- CsCl-type rhodium aluminide: r2SCAN+SOC density of states within about 0.4 eV of the Fermi level 0.322 states/eV per atom
- Ta2NbIn [P4/mmm], on the lattice of Zr2NbIn: r2SCAN meta-GGA resistivity at 300 K 50.6 μΩ cm
- SrPtH2 [R-3m]: PET-MAD-S 1.6 (machine-learned potential) (remark: without LO-TO splitting) highest zone-center phonon 2086 cm-1
- W2SnS3Se3 [Cm], +1.6% equibiaxial strain in (001): r2SCAN+D3(BJ) volume 21.5 Å³/atom
- Li5H4F [R-3m]: HSE06 hybrid DFT lattice constant a 2.825 Å, lattice constant c 34.70 Å, density 1.199 g/cm³, mean distance to the nearest neighbour 1.995 Å
- ZrNi4Sn [F-43m]: DFT (PBEsol) density of states within about 0.2 eV of the Fermi level 0.955 states/eV per atom
- BaCa2ZnO4 [Cmmm]: DFT-LDA formation energy -2.75 eV/atom
- Ga5PAsSb3 [R3m], lattice parameters set to In5PAsSb3 values: vdW-DF-cx computed band gap 0.00 eV
- STO [R-3], +3% equibiaxial strain in (10-10): PET-OMAD-S+D3(BJ) (machine-learned potential) energy relative to the unstrained cell 13.90 meV/atom, mean in-plane stress, positive in tension 5.726 GPa
- 1T-TiSe2 [P-3m1]: r2SCAN+D3(BJ) density of states within about 0.2 eV of the Fermi level 0.247 states/eV per atom, mean Fermi velocity 3.331 10⁵ m/s
- TiSnS4 [I-4]: r2SCAN+rVV10 (remark: doubtful: it includes the strain energy of another functional's geometry) formation energy -0.88 eV/atom
- Hf3Pt2SSe9 [P3m1], -1% axial strain in the [1-100] direction: rVV10 (remark: doubtful: the gap is so narrow that the bands may be crossed or inverted) computed smallest direct gap 0.850 eV
- AcZn2PN4 [I-42m], +0.75% equibiaxial strain in (100): r2SCAN meta-GGA computed smallest direct gap 2.164 eV
- Sr3Sc2O6 [I4/mmm], +1.2% equibiaxial strain in (001): r2SCAN meta-GGA energy relative to the unstrained cell 3.204 meV/atom, mean in-plane stress, positive in tension 2.802 GPa
- Mg4SSe3 [Pm-3m], -0.8% uniaxial strain along [110]: DFT (PBEsol) (remark: doubtful: the k-mesh, or the interpolation on it, may be too coarse) mean lattice thermal conductivity at 300 K 7.951 W/(m K), mean lattice thermal conductivity at 300 K with a single isotope of each element 8.101 W/(m K)
- Ag2CO3 [P21/m], +0.75% biaxial strain in the (010) plane: HSE06 hybrid DFT lowest optical phonon at the zone centre (negative if imaginary) 17.01 cm⁻¹